Within PBEsol, BeMg3S4 (P-43m) is found to have a static k value of 7.2.
Within SevenNet-l3i5 (machine-learned potential), Co2Ni2PtAl5 (P2/m) (remark: without LO-TO splitting) is found to have a highest optical phonon frequency at Γ of 371 cm⁻¹.
WMoP2As2 (Cm) (+0.75% biaxial strain in the (010) plane) was studied in PET-OMat-S (machine-learned potential), where its cell volume per atom equals 16.1 Å3/atom.
Sr2Ca2Bi2Se (I4/mmm) was studied in WC, where its electron band mass equals 0.06 m₀.
Ir4Rh2NiAl7 (C2/m) was studied in PET-OMat-S (machine-learned potential), where its formation energy from the elements equals -0.94 eV atom⁻¹.
TaW5Mo4 (P4/mmm) was studied in EAM (force field) (remark: without LO-TO splitting), where its highest optical phonon frequency at Γ equals 239 cm⁻¹.
Within AM05, YbNiIn2 (Cmcm) (remark: 4f levels left out) is found to have a calculated band gap Eg of 0.00 eV.
Within MS-PBEl, ordered Hf3Sn0.5Si0.5 (Pm-3) is found to have a formation energy from the elements of -0.24 eV atom⁻¹.